Computed values

At the DFT (LDA) level, aluminum orthoniobate [P2/c] (remark: without LO-TO splitting) shows a top zone-centre optical mode of 839 1/cm.